Calculated properties

With r²SCAN on HSE06 geometries, we obtain for a complex of O-site Cl and Zr-site Ga in baddeleyite (zirconium oxide) (charge -1, spin 1/2, on the O site with 3 Zr at a mean 2.09 Å, about C1 symmetry, nucleus: Cl with 1 Ga at 2.34 Å and 2 Zr at 2.51 to 2.54 Å, part of the defect, 2.51 Å from the atom with the most spin) (remark: this charge is never the stable one; the isotropic part lacks core polarization; in a test radical the isotropic part was over 25% off the all-electron value) an isotropic hyperfine parameter A_iso of chlorine-35 of -0.57 MHz and an axial part b of the chlorine-35 hyperfine interaction (where A∥ = a + 2b) of 0.44 MHz.
With PBEsol on HSE06 geometries, we obtain for a complex of Ga-site Ca and O-site Cl in monoclinic gallia (charge +1, spin 1/2, on the O site with 3 Ga at a mean 1.91 Å and the Ga site with 6 O at a mean 2.00 Å, about C1 symmetry, nucleus: Cl with 2 Ga at 2.24 to 2.41 Å and 1 Ca at 2.55 Å, part of the defect, 3.39 Å from the atom with the most spin) (remark: the isotropic part lacks core polarization; in a test radical the isotropic part was over 25% off the all-electron value) an isotropic hyperfine parameter A_iso of chlorine-35 of 0.08 MHz and an axial part b of the chlorine-35 hyperfine interaction (where A∥ = a + 2b) of -0.34 MHz.
With DD-PBE0 on HSE06 geometries, we obtain for Cl on C's site next to interstitial F in 4H-SiC [P63mc] (4H polytype, charge +1, spin 1/2, on the hexagonal site of C, about C1 symmetry, nucleus: Cl with 4 Si at 2.06 to 2.55 Å and 1 F at 2.18 Å, part of the defect, 2.55 Å from the atom with the most spin) (remark: the isotropic part lacks core polarization) an isotropic hyperfine parameter A_iso of chlorine-35 of 72.6 MHz and an axial part b of the chlorine-35 hyperfine interaction (where A∥ = a + 2b) of 2.52 MHz.